First-principles data

tetragonal TeO2(100) on tetragonal CoF2(100) by r²SCAN+rVV10 with HSE06 band edges -> valence band discontinuity ΔE_v (positive if higher in TeO2) -0.349 eV, conduction band discontinuity ΔE_c (positive if higher in TeO2) -1.19 eV
bilayer with PtTeSe on top of WSi2N4 by r²SCAN+rVV10 with HSE06 band edges (remark: this method failed a lab check: barrier for holes) -> valence band discontinuity ΔE_v (positive if higher in WSi2N4) -0.0889 eV